Computed values

Within PBEsol+D3(BJ), ordered Al0.125In0.875Se (Cm) (remark: doubtful: it includes the strain energy of another functional's geometry) is found to have a ΔE_mix vs. P63/mmc InSe and P63/mmc AlSe of 3.241 meV per atom.